Bi2Ca4O in No. 139, uniaxial [100] strain of +1.5%, laterally clamped | HSE06 | theoretical Eg^dir: 1.763 eV | hole effective mass (harmonic mean over directions): 0.221 m₀ | energy difference ΔE with respect to the unstrained lattice: 1.583 meV atom⁻¹ | uniaxial normal stress (compression negative): 1.399 GPa
Pd3RuGe2Si2 in No. 99 | PBEsol | cell volume per atom: 14.4 A^3/atom
CuZr2AsP in No. 156, 5 GPa | r2SCAN | volumetric change: -3.337 %
AlCd2AgS4 in No. 121 | TASK | conduction-band effective mass: 0.26 m₀
Pd5Pt2 in No. 12, biaxially strained by +1% in the (001) plane | r2SCAN | average DOS within approximately ±0.2 eV of the Fermi level: 1.896 states/eV per atom | energy difference ΔE with respect to the unstrained lattice: 1.720 meV atom⁻¹ | average in-plane normal stress (+ tensile, − compressive): 1.834 GPa
Al2Hf6PN in No. 12 | PET-OMat-S (machine-learned potential) | enthalpy of formation: -0.80 eV atom⁻¹
Mg7Sn in Fm-3m, +3% biaxial strain in the (001) plane | HSE06 | theoretical band gap: 0.00 eV
InGa2BP4 in R3m, on the lattice of InGa2BAs4 | AM05 | theoretical band gap: 0.16 eV
SnZnAg2Se3Te in No. 8 | PBEsol | density: 5.886 g cm⁻³ | mean nearest-neighbour distance: 2.537 Å | unit-cell parameter a: 8.422 Å | b: 8.237 Å | cell length c: 7.501 Å | ∠(a, c) of the conventional cell: 124.0 °
Na9PTe3 in Pm-3m | PBEsol | minimum optical phonon frequency ω_min at the Γ point (imaginary modes negative): 50.45 cm-1 | Δn (ne − no): 0.000
Al3Co3W2 in No. 99, same cell size and shape as Ti2Co3Al3 | GAM | average DOS within approximately ±0.2 eV of the Fermi level: 1.028 states/eV per atom
Pt3O4 in No. 223, uniaxially strained by -1% along [001] | SevenNet-l3i5 (machine-learned potential) | energy difference ΔE with respect to the unstrained lattice: 0.752 meV atom⁻¹ | uniaxial normal stress (compression negative): -1.853 GPa
K8NaLi3P4 in Imm2 | TPSS (remark: doubtful: it includes the strain energy of another functional's geometry) | enthalpy of formation: -0.35 eV atom⁻¹
TlKCl4 in No. 88, (100) plane strained biaxially by +4.5%, remaining dimensions unchanged | GW (G₀W₀@PBE) | theoretical band gap: 5.08 eV
FeRuMg2O6 in No. 146, R3 site ordering, fraction of unlike pairs = 77% | HSE06 (remark: doubtful) | magnetization M: 0.50 μB/atom
TaTiIr10 in Pmmm | WC | theoretical band gap: 0.00 eV